First-principles data

formula, symmetry, system, method, computed band-gap energy [eV]
Co₅Ga₄Al(110) surface, "P4/mmm, #123", slab thickness = 8.0 Å, DFT-PBEsol, 0.00
Sn₂HfSiO₆, "R3, #146", "2D slab, 4-layer-thick film", optB88-vdW, 2.08